Simulation summary

At the r2SCAN level, L12 Pd$_3$Ti shows a volumetric mass density of 10.33 g/cm³, a decomposition energy ΔE$_d$ (compound minus competing phases) of 9 meV atom⁻¹, a cohesive energy of the solid of 4.90 eV per atom and a density of states at the Fermi level of 0.30 per eV per atom.
According to r²SCAN+rVV10, NaAuTe (space group Pnma) has a volumetric mass density of 7.02 g/cm³, a decomposition energy ΔE$_d$ (compound minus competing phases) of 26 meV atom⁻¹ and a cohesive energy of the solid of 3.04 eV per atom.
At the r2SCAN level, HgAu$_2$P$_2$ (space group Cmcm) shows a volumetric mass density of 10.37 g/cm³, a decomposition energy ΔE$_d$ (compound minus competing phases) of -74 meV atom⁻¹, a cohesive energy of the solid of 3.02 eV per atom and a density of states at the Fermi level of 0.01 per eV per atom.
According to r²SCAN+rVV10, Ac$_2$SrTe$_3$S$_3$ (space group Pmmn) has a volumetric mass density of 6.53 g/cm³, a cohesive energy of the solid of 4.83 eV per atom and a density of states at the Fermi level of 0.146 per eV per atom.
At the r2SCAN level, Gd2Mo2C3 (space group C2/m) shows a volumetric mass density of 8.51 g/cm³, a decomposition energy ΔE$_d$ (compound minus competing phases) of -48 meV atom⁻¹, a cohesive energy of the solid of 6.40 eV per atom and a density of states at the Fermi level of 0.24 per eV per atom.
According to r²SCAN+rVV10, Ti$_2$CaSrO$_6$ (space group Pmc2$_1$) has a volumetric mass density of 4.61 g/cm³, a decomposition energy ΔE$_d$ (compound minus competing phases) of 14 meV atom⁻¹ and a cohesive energy of the solid of 6.61 eV per atom.
According to r²SCAN+D4, γ-germanium selenide has a volumetric mass density of 5.26 g/cm³ and a decomposition energy ΔE$_d$ (compound minus competing phases) of -9 meV atom⁻¹. Measurements on GeSe (Pnma) find a density of 5.6 g/cm³.
According to r2SCAN, Pb$_2$BaF$_6$ (space group P$\bar{3}$1m) has a volumetric mass density of 5.81 g/cm³, a decomposition energy ΔE$_d$ (compound minus competing phases) of 128 meV atom⁻¹ and a cohesive energy of the solid of 4.41 eV per atom.
At the r²SCAN+rVV10 level, Cs2CuHCl6 (space group I4/mmm) shows a volumetric mass density of 3.45 g/cm³, a decomposition energy ΔE$_d$ (compound minus competing phases) of -8 meV atom⁻¹ and a cohesive energy of the solid of 2.98 eV per atom.
According to r2SCAN, CsZrO2F (space group P4/mmm) has a volumetric mass density of 5.78 g/cm³ and a cohesive energy of the solid of 5.76 eV per atom.
According to r2SCAN, Hf$_8$Sr$_3$Li$_2$N$_{12}$ (space group R$\bar{3}$m) has a volumetric mass density of 9.99 g/cm³, a decomposition energy ΔE$_d$ (compound minus competing phases) of 27 meV atom⁻¹, a cohesive energy of the solid of 6.33 eV per atom and a density of states at the Fermi level of 0.19 per eV per atom.
At the r²SCAN+rVV10 level, Ni$_2$TaTeSe (space group Pnma) shows a volumetric mass density of 9.08 g/cm³, a decomposition energy ΔE$_d$ (compound minus competing phases) of -7 meV atom⁻¹, a cohesive energy of the solid of 5.18 eV per atom and a density of states at the Fermi level of 0.52 per eV per atom.
At the r2SCAN level, AlRh$_2$Mg (space group Fm$\bar{3}$m) shows a volumetric mass density of 7.71 g/cm³, a decomposition energy ΔE$_d$ (compound minus competing phases) of -12 meV atom⁻¹ and a density of states at the Fermi level of 0.27 per eV per atom.
At the r2SCAN level, PbCsSF (space group Pmn2$_1$) shows a volumetric mass density of 5.88 g/cm³, a decomposition energy ΔE$_d$ (compound minus competing phases) of 30 meV atom⁻¹ and a cohesive energy of the solid of 3.56 eV per atom.
According to r2SCAN, Ti3IrB4 (space group Pmmm) has a volumetric mass density of 7.81 g/cm³, a decomposition energy ΔE$_d$ (compound minus competing phases) of 6 meV atom⁻¹, a cohesive energy of the solid of 6.81 eV per atom and a density of states at the Fermi level of 0.30 per eV per atom.
At the r²SCAN+rVV10 level, AlKTe$_2$ (space group C2/c) shows a volumetric mass density of 3.79 g/cm³, a decomposition energy ΔE$_d$ (compound minus competing phases) of 10 meV atom⁻¹ and a cohesive energy of the solid of 3.36 eV per atom.